Simulation summary

r2SCAN+rVV10 run on NbSnS2Se2 in P-6m2, #187, at 6 GPa finished: density of states at the Fermi level = 0.421 states/eV per atom
LDA run on HfSeTe in P3m1, #156, at 2 GPa finished: density of states at the Fermi level = 0.283 states/eV per atom, mean Fermi velocity = 4.447 10⁵ m/s
r2SCAN run on Cr2AsBr in P3m1, at 4 GPa finished: density of states at the Fermi level = 0.431 states/eV per atom, mean Fermi velocity = 3.456 10⁵ m/s, spin polarisation near the Fermi level = 6.92 %, largest spin moment on one atom = 3.049 μB
optB88-vdW run on C15 TiCo2 in Fd-3m, +3% uniaxial strain along [001], other dimensions held finished: density of states at the Fermi level = 1.497 states/eV per atom